Calculated properties

Cu2HgSiTe3Se in Cm, #8 by HSE06 with spin–orbit coupling => zero-doping Seebeck coefficient at room temperature in the third most conductive principal direction -504 μV K⁻¹, zero-doping Seebeck coefficient at 600 K in the third most conductive principal direction -210 μV K⁻¹, zero-doping Seebeck coefficient at 900 K in the third most conductive principal direction -118 μV K⁻¹
K2LiTiAs2 in Ibam, #72 by r²SCAN+rVV10 (remark: without LO-TO splitting) => maximum zone-center phonon frequency (no LO-TO splitting) 346 1/cm
Ru2Sb3P in Pm, at 600 K by r²SCAN => frequency below which phonons contribute 50% of κL 75 1/cm, frequency below which phonons contribute 90% of κL 154 1/cm
La5Y11O24 in P1, #1 by r²SCAN => ε∞ 3.85, lattice contribution to the permittivity ε_latt 10.6, optical index n 1.96, optical anisotropy Δn 0.006, R (below Eg) 0.106, αel 74.4 Å³ per formula unit
Ba3InRhO6 in R-3c, #167, electron transport by r²SCAN with spin–orbit coupling => Seebeck coefficient at room temperature and a carrier concentration of 1e+18 cm⁻³ -400 μV K⁻¹, Seebeck coefficient at room temperature and a carrier concentration of 1e+19 cm⁻³ -209 μV K⁻¹, Seebeck coefficient at room temperature and a carrier concentration of 1e+20 cm⁻³ -65 μV K⁻¹, Seebeck coefficient at room temperature and a carrier concentration of 1e+21 cm⁻³ -14 μV K⁻¹
AgVP2S6 in P2/c, #13 by r²SCAN+rVV10 and PBEsol+U => strongest IR peak position 633 1/cm, band strength A of the most intense IR absorption 955 km/mol, total intensity of the IR-active modes 3496 km/mol, largest ωLO among the polar modes 653 1/cm
αII-VO(PO4) by r²SCAN+rVV10 => constant-volume specific heat capacity at 298 K 0.688 J/(g K)
In2ZrBr6 in P4/mnc, #128 by r²SCAN+rVV10 and r²SCAN => strongest IR peak position 226 1/cm, band strength A of the most intense IR absorption 643 km/mol, total intensity of the IR-active modes 1497 km/mol, largest ωLO among the polar modes 255 1/cm